First-principles data

Within ωB97M-V/SMD//B3LYP-D4, the second saddle point on the aqueous HCl pathway breaking the Ta-N bond of TaO(OH)₂-NHTaO(OH)₂, a cluster model of a surface-oxidised nitride of Ta (3 further explicit waters, etchant at 1 mol/L, its parts already together, a path on which the metal first binds the new group; at this point: Ta-N breaks and H transfer) is found to have a Wiberg bond index of the Ta–N bond to the leaving group of 0.04, a central Ta atomic charge (IAO) of 1.84 e and an IAO-derived partial atomic charge on the N being displaced of -0.91 e.